First-principles data

Rb2Sb2Te5Zn (No. 12) / HSEsol / average volume per atom 35.6 Å^3/atom
Zn3SnSe5 (C2221) / r2SCAN+rVV10 / average volume per atom 24.7 Å^3/atom
Hf2O7W (No. 4) / r2SCAN+rVV10 / average volume per atom 12.0 Å^3/atom
CoI2O8 (No. 40) / r2SCAN+U / average volume per atom 13.6 Å^3/atom
Te2Y (No. 129), treated as non-magnetic / r2SCAN+rVV10 / average volume per atom 28.9 Å^3/atom
Fe2GaV (No. 225) / r²SCAN / average volume per atom 12.2 Å^3/atom
Na2RhSiSe5 (P-1), no spin / r2SCAN+rVV10 / average volume per atom 23.6 Å^3/atom
Cu6InP3 (No. 25) / r2SCAN+rVV10 / average volume per atom 15.2 Å^3/atom